Fe<sub>2</sub>CoSi (No. 119) / LDA / electronic DOS in a window of about ±0.4 eV centered on the Fermi energy: 0.673 states/eV per atom / spin polarisation near the Fermi level: -5.20 % / maximum atom-resolved spin moment: 2.614 μB
monoclinic Ti2TaNbCu8 (C2/m, no. 12) / WC / electronic DOS in a window of about ±0.4 eV centered on the Fermi energy: 0.454 states/eV per atom